DFT results

r2SCAN meta-GGA run on AlC2Ta2Ti (P63/mmc, hexagonal) finished: density = 9.89 g/cm³, energy above competing phases = -12 meV/atom, cohesive energy = 7.31 eV/atom, states at Fermi level = 0.23 per eV per atom
G0W0 from r²SCAN run on BaS3Ta (P63/mmc, hexagonal) finished: narrowing of the bands at the Fermi level by G0W0 from r2SCAN = -4 %, occupied bandwidth by G0W0 from r2SCAN = 7.57 eV, quasiparticle weight Z at the Fermi level by G0W0 from r2SCAN = 0.639
r2SCAN meta-GGA run on C6Ti5V (C2/m, monoclinic) finished: plasma energy in r2SCAN = 4.28 eV, resistivity at 300 K of a square wire 8 nm wide in r2SCAN = 40.2 μΩ cm, phonon-limited resistivity at 77 K by Ziman's formula in r2SCAN = 1.27 μΩ cm, Drude lifetime of the electrons at 300 K = 12.5 fs, rise of the phonon-limited resistivity with temperature at 300 K in r2SCAN = 0.494 % per K, ratio of the highest to the lowest resistivity by direction in r2SCAN = 1.11
r2SCAN meta-GGA run on Cr3La2MoO12Sr2 (C2/m, monoclinic) finished: volume = 11.8 Å³ per atom
r²SCAN+rVV10 run on PtSeS (P3m1) finished: shear modulus = 34 GPa, Young's modulus = 82 GPa
anisotropic Eliashberg theory in PBEsol run on A15 GeMo3 finished: superconducting temperature by anisotropic Eliashberg theory = 1.1 K [experiment: superconducting temperature = 1.43 K (A15)]
r2SCAN meta-GGA run on Cu2GeMgSe4 (Pmn21, orthorhombic) finished: energy of formation = -0.58 eV per atom
r²SCANh run on PbBPO5 (P3121) (remark: without LO-TO splitting) finished: top optical phonon = 1190 cm⁻¹
linear response in r²SCAN run on Ca3Cu4Zn4 (I-43m, cubic) finished: electron-phonon coupling λ in r2SCAN, with any correction for spin-orbit coupling = 0.24
r2SCAN meta-GGA run on BaCdOTe (P63mc) finished: bulk modulus = 43 GPa
r2SCAN meta-GGA run on Dy2NiO6Ru (P21/c, monoclinic) finished: volume = 11.2 Å³ per atom
HSE06 hybrid DFT run on N2OTiZn2 (Cmc21, orthorhombic), temperature: 300 finished: lattice thermal conductivity along c at 300 K by the Boltzmann equation in HSE06 = 29.85 W/(m K)